Calculated properties

AM05 gives neutral V_In (site 2 of 2) in In₃AlN₄ [Amm2] (supercell size: 32 atoms, reference: pure elements) (remark: doubtful: it includes the strain energy of another functional's geometry) a formation enthalpy of 6.06 eV.
PET-OMat-S (machine-learned potential) predicts that a neutral Al vacancy (next to 13 Cu and 1 Ru) in RuCu8Al3 [P3m1] (48-atom cell, from the pure elements) has a formation enthalpy of 2.15 eV.
DFT (r2SCAN) predicts that neutral Sn_Se in a sheet of Pd₅SnSe₂ (supercell size: 32 atoms, reference: pure elements) has a formation enthalpy of 0.31 eV.
DFT-PBEsol gives neutral Vac_N (next to 4 Hf, 1 Ti and 1 V) in HfTi₂VN₄ [P4mm] (supercell size: 32 atoms, reference: pure elements) (remark: doubtful: the cells may be in different spin or electronic states, so their differences needn't come from the stated change) a formation enthalpy of 3.07 eV.
PET-OMAD-S (machine-learned potential) predicts that neutral Ca_La in BaCaLa [P4/nmm] (supercell size: 24 atoms, reference: pure elements) (remark: doubtful: it relaxed to a cell whose proportions differ from the given one's by over 8%) has a formation enthalpy of 0.21 eV.
WC gives a neutral Sc vacancy in Sc6O [P-31m] (28-atom cell, Sc-rich) (remark: doubtful: it includes the strain energy of another functional's geometry) a formation enthalpy of 2.40 eV.
PET-OMat-S (machine-learned potential) predicts that neutral V_Nb in Ba₃Nb₂TiO₉ [P3̄m1] (supercell size: 30 atoms, reference: pure elements) has a formation enthalpy of 4.25 eV.
DFT (r2SCAN) predicts that neutral Ge_P in NaGeP [P3m1] (supercell size: 72 atoms, reference: pure elements) has a formation enthalpy of 1.29 eV.
rVV10 gives a neutral Al vacancy in InAlS2 [Pnma] (32-atom cell, from the pure elements) (remark: doubtful) a formation enthalpy of 2.41 eV.
SevenNet-0 (machine-learned potential) predicts that a neutral O vacancy (site 3 of 4) in Be2La2O5 [C2/c] (36-atom cell, from the pure elements) has a formation enthalpy of 6.99 eV.
MACE-MPA-0 (machine-learned potential) predicts that neutral V_C (site 3 of 3) in HfTi₃Mo₄C₈ [P2/m] (supercell size: 32 atoms, reference: pure elements) has a formation enthalpy of -0.70 eV.
DFT (LDA) predicts that neutral V_Te (site 4 of 4) in ZnIn₅Te₈ [C2] (supercell size: 28 atoms, reference: pure elements) (remark: doubtful: it includes the strain energy of another functional's geometry) has a formation enthalpy of 1.11 eV.
PET-OMat-S (machine-learned potential) gives a neutral Hf-on-Ti antisite in HfTiMo2N4 [C2/m] (32-atom cell, from the pure elements) a formation enthalpy of 0.52 eV.
DFT (r2SCAN) predicts that a neutral Ag-on-Pd antisite (6-fold site) in AgPd2AuO4 [P2/m] (24-atom cell, from the pure elements) has a formation enthalpy of 1.69 eV.
hybrid DFT (HSE06) gives neutral Sb_Se (site 2 of 2) in In₄SbSe₃ [I4/mmm] (supercell size: 32 atoms, reference: pure elements) (remark: doubtful: it includes the strain energy of another functional's geometry) a formation enthalpy of 0.84 eV.
DFT (LDA) gives neutral V_Ga (site 2 of 6) in Ga₆Al₂As₃Sb₅ [Pm] (supercell size: 32 atoms, reference: pure elements) (remark: doubtful: it includes the strain energy of another functional's geometry) a formation enthalpy of 2.33 eV.
SevenNet-0 (machine-learned potential) gives a neutral Cl vacancy (site 2 of 2) in KNaSn2Cl6 [R3] (40-atom cell, from the pure elements) a formation enthalpy of 1.88 eV.
DFT (r2SCAN) gives a neutral Ta-on-W antisite (next to 3 Mo, 4 Ta and 1 W) in Ta3W4Mo2 [P-3m1] (36-atom cell, from the pure elements) a formation enthalpy of 0.02 eV.
DFT (r2SCAN) gives a neutral Co vacancy in CoCuIn2 [P4/mmm] (32-atom cell, from the pure elements) a formation enthalpy of -0.59 eV.
DFT-PBEsol gives a neutral F vacancy in Li2HfF6 [P-31m] (27-atom cell, from the pure elements) a formation enthalpy of 6.76 eV.
DFT-PBEsol gives neutral Hᵢ in Zr₃Nb₂N₅ [C2/m] (supercell size: 30 atoms, reference: pure elements) a formation enthalpy of 1.42 eV.
DFT (r2SCAN) predicts that neutral V_Mg (site 1 of 2) in Mg₂Cd₂Zn₃O₇ [R3m] (supercell size: 42 atoms, reference: pure elements) has a formation enthalpy of 8.66 eV.
DFT (LDA) gives neutral Cᵢ in Mg₂Ag₃In [Cmmm] (supercell size: 36 atoms, reference: pure elements) (remark: doubtful: it includes the strain energy of another functional's geometry) a formation enthalpy of 3.35 eV.
DFT (r2SCAN) gives neutral Ge_Al in Co₂AlGe [Fm3̄m] (supercell size: 32 atoms, reference: pure elements) a formation enthalpy of 1.42 eV.
DFT-PBEsol predicts that neutral Ti_Hf in HfTiAl₂ [P4/mmm] (supercell size: 32 atoms, reference: pure elements) has a formation enthalpy of -0.04 eV.
DFT (r2SCAN) predicts that neutral W_Se (site 5 of 6) in TaW₃S₂Se₆ [Pm] (supercell size: 24 atoms, reference: pure elements) (remark: doubtful: it includes the strain energy of another functional's geometry) has a formation enthalpy of 5.63 eV.
MACE-MPA-0 (machine-learned potential) gives neutral V_Co (next to 12 Co) in IrCo₇ [Fm3̄m] (32-atom cell, Ir-rich growth conditions) a formation enthalpy of 1.68 eV.
vdW-DF3-opt2 predicts that a neutral Ru vacancy in Mg3Ru [I4/mmm] (32-atom cell, Ru-rich) (remark: doubtful: it includes the strain energy of another functional's geometry) has a formation enthalpy of 0.31 eV.
MACE-MPA-0 (machine-learned potential) gives neutral V_Ag (next to 10 Ag and 2 Pt) in PtAg₇ [Fm3̄m] (32-atom cell, Pt-rich growth conditions) a formation enthalpy of 0.86 eV.
DFT (r2SCAN) gives neutral V_Hf (11-fold site) in Hf₂Ge [P6̄2m] (27-atom cell, Ge-rich growth conditions) a formation enthalpy of 2.64 eV.
PET-OMat-S (machine-learned potential) gives a neutral As vacancy (site 1 of 3) in Ga4AlAs5 [I-4m2] (50-atom cell, from the pure elements) a formation enthalpy of 3.28 eV.
r2SCAN+D3(BJ) gives a neutral Rb-on-K antisite in RbKMgH4 [I4mm] (63-atom cell, from the pure elements) a formation enthalpy of 0.06 eV.